Computed values

TM run on W₃P [#121], Se(P), 25% Se finished: average DOS within approximately ±0.4 eV of the Fermi level = 0.633 states/eV per atom